First-principles data

At the PBEsol level, BiSr2SbO6 (space group R-3) (at 2 GPa) (remark: without LO-TO splitting) shows a highest Γ-point phonon frequency of 669 cm-1.
According to HSEsol+SOC, AgPd3 (space group Pmm2) has a DOS within ~0.2 eV of EF of 0.674 states/eV per atom and an average Fermi velocity of 4.154 10⁵ m/s.
According to r2SCAN, In4HgSb4S (space group R3m) has a heat of formation of -0.24 eV per atom.
According to r2SCAN, Mg2SiSe4 (space group I-42m) has a heat of formation of -1.05 eV per atom.
According to r2SCAN, Pd2YZn (space group P4/mmm) has a basal-plane ρλ of 12.67 10⁻¹⁶ Ω m² and a c-axis resistivity–mean free path product of 11.46 10⁻¹⁶ Ω m².
According to r2SCAN, CuAg2 (space group I4/mmm) has a crystal density of 10.06 g/cm³, a mean nearest-neighbour (NN) spacing of 2.700 Å, a unit-cell parameter a of 2.820 Å, a lattice constant c of 11.59 Å and an average distance from the Ag site to its 12 nearest neighbors of 2.819 Å.
At the LDA (VWN) level, MoV (space group Cmmm) shows a calculated energy band gap of 0.00 eV.
At the PBEsol level, PbLi2GeTe4 (space group I-42m) shows a cell volume per atom of 28.5 A^3/atom.
At the HSE06 level, Li5AgCu4 (space group Cmmm) (-2.25% uniaxial strain along [100]) (remark: doubtful) shows a ΔE vs. the undeformed cell of 1.580 meV/atom.
According to MACE-MPA-0 (machine-learned potential), HgNa2SiS4 (space group I-42m) has a cell volume per atom of 25.3 A^3/atom.
According to r2SCAN, AlCoCuNi (space group Pmmm) has a magnetic moment per atom of 0.26 μ_B/atom.
At the SCAN level, ZnBeSeTe (space group Pmm2) shows a cell volume per atom of 22.4 A^3/atom.